First-principles data

At the r2SCAN level, Hf5Ru6Zn in Immm, No. 71 shows an imaginary part of the interband dielectric function at 3 eV of 19 and an imaginary part of the interband dielectric function at 5 eV of 14.

At the r2SCAN level, Sc3PtZn3Si2 in P-62m, No. 189 shows an imaginary part of the interband dielectric function at 0.5 eV of 33, an imaginary part of the interband dielectric function at 0.75 eV of 37, an imaginary part of the interband dielectric function at 1 eV of 32, an imaginary part of the interband dielectric function at 1.25 eV of 24, an imaginary part of the interband dielectric function at 1.5 eV of 16 and an imaginary part of the interband dielectric function at 2 eV of 20.

According to r2SCAN, Rh3GaAl2 in P4/mmm, No. 123 has an imaginary part of the interband dielectric function at 3 eV of 12 and an imaginary part of the interband dielectric function at 5 eV of 5.0.

At the r2SCAN level, Ca3Cu2Ga7 in R-3m, No. 166 shows an imaginary part of the interband dielectric function at 3 eV of 13 and an imaginary part of the interband dielectric function at 5 eV of 6.0.

At the r2SCAN level, VCrIrSi in F-43m, No. 216 shows an imaginary part of the interband dielectric function at 0.5 eV of 4.0, an imaginary part of the interband dielectric function at 0.75 eV of 4.8, an imaginary part of the interband dielectric function at 1 eV of 10, an imaginary part of the interband dielectric function at 1.25 eV of 32, an imaginary part of the interband dielectric function at 1.5 eV of 38 and an imaginary part of the interband dielectric function at 2 eV of 48.

At the r2SCAN level, Sc3Au4Al2 in C2/m shows an imaginary part of the interband dielectric function at 3 eV of 10 and an imaginary part of the interband dielectric function at 5 eV of 8.9.

According to r2SCAN, Nb2PdGa3 in P63/mmc has an imaginary part of the interband dielectric function at 0.5 eV of 51, an imaginary part of the interband dielectric function at 0.75 eV of 51, an imaginary part of the interband dielectric function at 1 eV of 39, an imaginary part of the interband dielectric function at 1.25 eV of 38, an imaginary part of the interband dielectric function at 1.5 eV of 26 and an imaginary part of the interband dielectric function at 2 eV of 23.

According to r2SCAN, TaAgZn2 in P4/mmm, No. 123 has an imaginary part of the interband dielectric function at 0.5 eV of 45, an imaginary part of the interband dielectric function at 0.75 eV of 36, an imaginary part of the interband dielectric function at 1 eV of 29, an imaginary part of the interband dielectric function at 1.25 eV of 26, an imaginary part of the interband dielectric function at 1.5 eV of 21 and an imaginary part of the interband dielectric function at 2 eV of 16.

At the r2SCAN level, VFeB4 in P6/mmm, No. 191 shows an imaginary part of the interband dielectric function at 3 eV of 13 and an imaginary part of the interband dielectric function at 5 eV of 8.0.

According to r2SCAN, In3Ga4Sn2 in P-1, No. 2 has an imaginary part of the interband dielectric function at 0.5 eV of 191, an imaginary part of the interband dielectric function at 0.75 eV of 117, an imaginary part of the interband dielectric function at 1 eV of 86, an imaginary part of the interband dielectric function at 1.25 eV of 62, an imaginary part of the interband dielectric function at 1.5 eV of 45 and an imaginary part of the interband dielectric function at 2 eV of 26.

At the r2SCAN level, La2PtGe3 in Fmmm, No. 69 shows an imaginary part of the interband dielectric function at 3 eV of 14 and an imaginary part of the interband dielectric function at 5 eV of 10.

At the r2SCAN level, SrZn2In5 in Immm, No. 71 shows an imaginary part of the interband dielectric function at 0.5 eV of 76, an imaginary part of the interband dielectric function at 0.75 eV of 95, an imaginary part of the interband dielectric function at 1 eV of 82, an imaginary part of the interband dielectric function at 1.25 eV of 63, an imaginary part of the interband dielectric function at 1.5 eV of 50 and an imaginary part of the interband dielectric function at 2 eV of 28.